Simulation summary

With harmonic transition-state theory on optB88-vdW//rev-vdW-DF2, we obtain for the reaction cyclo[C(CHCH)CHCHCHCH]* → cyclo[C(CHC)CHCHCHCH]* + H* on Al/Ru-terminated RuAl(110) (remark: the same calculation in rev-vdW-DF2 missed its lab check on barriers) a log10 of the forward rate constant in s⁻¹ (200 °C) of 7.1, a log10 of the forward rate constant in s⁻¹ (300 °C) of 8.2, a log10 of the forward rate constant in s⁻¹ (400 °C) of 9.0 and a log10 of the backward rate constant in s⁻¹ (300 °C, per site at unit coverages) of 6.7. Calculations on diffusion of interstitial platinum in HfB2 (P6/mmm) with PBEsol on r2SCAN geometries (remark: not checked against measurements; may not be converged with the cell's size) yield a solution energy at the highest saddle (against bulk Pt) of 12.78 eV. Calculations on initially clean m-WO3(001) with substitutional S_O at an areal density of 3.7 nm⁻² (1.08 nm² surface cell) with r2SCAN+rVV10 yield a highest occupied level of the slab's upper half (relative to vacuum) of -7.33 eV and a lowest unoccupied level of the slab's upper half (relative to vacuum) of -6.08 eV. Calculations on a parallel-plate capacitor of wurtzite-type Al0.67Sc0.33N(0001) with both Pt(111) plates grounded (N = 8 cation planes, ordered alloy, minority cation in zigzag chains, fcc Pt strained to the film, abrupt monodomain model, Ru monolayer substituted for the interfacial electrode plane at the top, polarization directed at the top interface) with RPBE on r2SCAN+rVV10 geometries (remark: not checked against measurements) yield an out-of-plane electric field in the film (negative if it opposes the polarization) of 0.1 MV/cm. Calculations on Ag (Fm-3m) (in shear on (001) along [110], other stresses relaxed) with r2SCAN (remark: past the first instability in r2SCAN) yield a true shear stress (at 14% shear strain) of 4.31 GPa, a true shear stress (at 17.5% shear strain) of 4.62 GPa, a true shear stress (at 21% shear strain) of 4.64 GPa and a true shear stress (at 24.5% shear strain) of 4.51 GPa. With LAK on r2SCAN geometries, we obtain for a Ga atom (bonded to 5 O; 3.75 Å from the defect) at an O vacancy with one H 3.0 Å away (charge +1; as H on metal; the missing O was bonded to 2 In and 2 Ga; the metals nearest to the vacant site are In at 2.2 Å, Ga at 2.4 Å, Ga at 2.4 Å, In at 2.8 Å and Ga at 3.4 Å) in indium gallium oxide (amorphous, 1 In per 1 Ga) (remark: such values missed their lab check; a learned potential made the glass) a quadrupole coupling C_Q of ⁷¹Ga of 12.9 MHz. Calculations on the reaction Si-O + NH3 → Si-NH2 + H-O of one molecule with one Si-O bond in amorphous Y2Si2O7 (at one 1.64 Å bond picked as typical, with the attacked Si bonded to 4 O, and the leaving O to 1 Si and 2 Y at angles of 121° and 128° to the bond, with the molecule beside it, before it reacts) with r2SCAN+rVV10 (remark: a learned potential made the glass; other bonds change too) yield a Bader charge of the attacked Si of 3.20 e, a Bader charge of the leaving O of -1.56 e, a Bader charge of the molecule's N of -1.34 e and a Bader charge of the transferred H of 0.44 e. Calculations on an In atom (neighbours O at 2.04, 2.06, 2.06 and 2.11 Å; nearest metal Zn at 2.91 Å; 5.27 Å from the defect) at an O vacancy with one H 4.3 Å away (charge 0; as H on metal; the missing O was bonded to 2 In and 2 Zn; the metals nearest to the vacant site are Zn at 1.9 Å, In at 2.1 Å, Zn at 2.2 Å, Zn at 2.6 Å and Zn at 3.2 Å) in amorphous In-Ga-Zn oxide (In:Ga:Zn = 1:1:2) with LAK on r2SCAN geometries (remark: not checked against measurements; a learned potential made the glass; it may ionize in a larger cell; the isotropic part lacks core polarization; this form is never the stable one in HSE06) yield an isotropic ¹¹⁵In hyperfine coupling of 71.9 MHz, a principal ¹¹⁵In hyperfine value (smallest in size) of 70.7 MHz, a principal ¹¹⁵In hyperfine value (middle in size) of 71.1 MHz and a principal ¹¹⁵In hyperfine value (largest in size) of 73.7 MHz. With LAK ΔSCF on r2SCAN geometries, we obtain for an In atom (neighbours O at 2.09, 2.15, 2.16, 2.23 and 2.27 Å; nearest metal Ga at 3.12 Å; 3.55 Å from the defect) at an O vacancy (charge +2; the missing O was bonded to 2 In and 1 Ga; nearest metals Ga at 2.0 Å, In at 2.2 Å, In at 2.6 Å, In at 3.0 Å and Ga at 3.4 Å) in indium gallium oxide (amorphous, 2 In per 1 Ga) (remark: not checked against measurements; a learned potential made the glass; without the cell's charged background, about 0.2 eV higher per unit of positive charge) a core-level In 3d binding-energy shift (relative to its element's mean in the defect-free film) of 0.23 eV. With r2SCAN+rVV10, we obtain for the reaction PH2* + H* → PH* + H2(g) (elimination from an adsorbed fragment; the group's H leaves with the other site's H) at the two atoms of one dimer (Ge-PH2 and Ge-H) on otherwise H-covered Ge(001)-2×1 (2.56 nm² cell) (remark: the path's product lies well above the lowest) a zero-point correction to the reaction energy (to the separated products) of -0.18 eV. With DD-PBE0 on HSE06 geometries, we obtain for B on Si's site next to C on Si's site in 3C-SiC (F-43m) (3C polytype, charge 0, spin 1/2, about Cs symmetry, nucleus: C with 4 C at 1.57 to 1.68 Å, part of the defect, 1.57 Å from the atom with the most spin) an isotropic ¹³C hyperfine coupling a of -21.2 MHz, an axial ¹³C hyperfine coupling b (A∥ = a + 2b) of 0.73 MHz and a net spin on the atom (in its Voronoi cell) of -0.006 electrons. With G0W0@ωB97X-D3(BJ)//ωB97X-D3(BJ), we obtain for gaseous InF2Cl (name: chlorodifluoroindium) a binding energy of occupied level 1 (counted from the highest, with levels of like energy grouped) of 12.6 eV. Calculations on Al(CH3) adsorbed on Al/Rh-terminated RhAl(110) precovered with 9.9 Al per nm² (1.01 nm² cell) with optB88-vdW//rev-vdW-DF2 (remark: the same calculation in rev-vdW-DF2 missed its lab check on clean surfaces) yield a formation energy (against Al(s), CH4(g) and H2(g)) of -0.42 eV and a change in adsorption energy from the clean surface (positive if weaker) of 0.61 eV. Calculations on the Pt_{N} defect in Ti2AlN (P6_3/mmc) with PBEsol on r2SCAN geometries (remark: not checked against measurements) yield a solution energy (against bulk Pt and N2) of 7.69 eV. With r2SCAN molecular dynamics, we obtain for the recoil ejection of Cl from the surface of Si(111), with one H on each top Si atom, then modified (added HCl: 3.5 per nm²) (kick along the outward normal to the Cl atom, which has 1 Cl-Si bond to the surface and is outermost, 1.15 nm² cell at 0 K, one trajectory after a recoil of 4.271 eV, the departing fragment being the kicked atoms with any ligands that hung on them, less any that have broken away) a kinetic energy of the departing fragment along the normal (at 10.65 fs) of 3.71 eV, a kinetic energy of the departing fragment along the normal (at 23.34 fs) of 2.53 eV, a kinetic energy of the departing fragment along the normal (at 38.74 fs) of 1.28 eV, a kinetic energy of the departing fragment along the normal (at 71.74 fs) of 0.06 eV, a kinetic energy of the departing fragment along the normal (at 124.54 fs) of 0.04 eV and a kinetic energy of the departing fragment along the normal (at 210.34 fs) of 0.07 eV. With PBEsol ΔSCF on r2SCAN+rVV10 geometries, we obtain for an O atom (in C4H13N2OTi; bonded to H and Ti; accepting an H bond from O) of the adsorbed product of the step O-Ti(NMe2)3* + H2O → O-Ti(NMe2)2(OH)* + HNMe2 (earlier: Ti(NMe2)4 binds at O-H and loses NMe2 as HNMe2) on hydroxylated hexagonal La2O3(0001), with 10.0 OH per nm² (coverage 0.83 per nm²) (remark: its lab check passed, but had no case like this; one of several forms of this termination; the surface is metastable, as it has a lower form; the substrate's O line converged slowly; the product may have lower forms; a little less sure, as it converged slowly) a core-level O 1s binding-energy shift (relative to the substrate's own line) of 2.57 eV. With r2SCAN, we obtain for the Br_{i} defect in TiAlN2 (I4_1/amd) (most stable, Br-for-N kick-out, Br surrounded by 3 Al + 3 Ti + 8 N, host N relaxed off lattice sites, reservoir Br2(g)) (remark: not checked against measurements; the small cell strains the interstitial, raising its energy) a solution energy (without zero-point energy) of 10.01 eV and a solution energy (with zero-point energy) of 10.05 eV. With optB88-vdW//rev-vdW-DF2, we obtain for the reaction Ti(CH3)Cl3(g) + 2 SiH4(g) → TiSi2(s) + 2 H2(g) + CH4(g) + 3 HCl(g) (remark: this method missed its lab check, putting depositions too far uphill) an electronic reaction energy of 1.48 eV, a reaction free energy with each gas at 1 bar (200 °C) of 0.00 eV, a reaction free energy with each gas at 1 bar (300 °C) of -0.30 eV and a reaction free energy with each gas at 1 bar (400 °C) of -0.61 eV. With rev-vdW-DF2//r2SCAN+rVV10, we obtain for the etch step (*NH)Si(CH3)3 + HF(g) + H2O(g) → *NH2 + H2O(g) + SiF(CH3)3(g) (HF breaking the last Si-N back bond, with H2O as the proton's relay) on α-cristobalite SiO2(101) with 4.9 single silanols per nm² (1.63 nm² cell) (remark: r2SCAN+rVV10 missed its lab check on barriers) an activation barrier (from the adsorbed state) of 0.88 eV, a transition-state energy (relative to the separated reactants) of -0.64 eV and a reverse barrier (from the adsorbed products) of 0.88 eV. With r2SCAN, we obtain for an extra Ta atom in amorphous TiB2 (relaxed from the largest voids, mean over sites) (remark: a learned potential made the glass) a Bader charge of Ta (at rest) of 1.20 e, a Bader volume of Ta (at rest) of 13.7 Å³, a magnetic moment of Ta (at rest) of 0 μB and a distance from Ta to its nearest atom (at rest) of 2.26 Å. Calculations on [Mg(SO4)(OH)(H2O)4]- (solvent: water) (octahedral, singlet, ligand bound by 1 sulfuryl O; ligand, in any protonation state: sulfate) with ωB97M-V/SMD//B3LYP-D4 with no outer waters yield a Wiberg bond order from Mg to the ligand's sulfuryl O of 0.12, a Wiberg bond order from Mg to hydroxide of 0.13, a lowest Wiberg bond order from Mg to water of 0.07 and a highest Wiberg bond order from Mg to water of 0.09. Calculations on an Al vacancy near the interface of Si3N4 on the polar faces of Al0.25Ga0.75N (5.8 Å into the Al0.25Ga0.75N from interface 1, the metal face, (0001), of Al0.25Ga0.75N against Si3N4, at a site bonded to 4 N) with HISS (remark: one site in one model; the same calculation in HSE06 missed its lab check) yield a transition level above valence band of Al0.25Ga0.75N (0/-1) of 1.85 eV and a transition level above valence band of Al0.25Ga0.75N (-1/-2) of 2.15 eV. Calculations on the ligand transfer F* + HCOOH → HCOO* + HF, which hands HCOO to a top Zr atom (originally bonded to 6 F) on beta-ZrF4 (100) (1.54 nm² surface cell) with r2SCAN+rVV10 (remark: the saddle may be that of another motion) yield a O-Zr distance at the transition state (a bond that the reaction forms) of 1.96 Å, a H-F distance at the transition state (a bond that the reaction forms) of 0.95 Å, a H-O distance at the transition state (a bond that the reaction breaks) of 2.50 Å, a F-Zr distance at the transition state (a bond that the reaction breaks) of 2.36 Å and a lower bound on the transition state's imaginary frequency of 167 cm-1. Calculations on a vacuum-separated Hf0.5Zr0.5O2 (001) slab containing 6 cation planes and constructed from the antipolar orthorhombic structure (space group Pbca) (hkl for a, b, c = 10.0, 5.2, 5.1 Å, Hf and Zr on alternating planes, no adsorbates, 2 Gd_Hf and 1 V_O in each 53 Å² surface cell, dopants in the first subsurface cation layer) with r2SCAN+rVV10 (remark: not checked against measurements; includes a lasting rearrangement of the host) yield a solution energy (taking up bixbyite Gd2O3 and giving off monoclinic HfO2) of -0.313 eV per Gd and a change on doping in the vacuum-level step (face near the dopants minus far face) of 1.12 eV.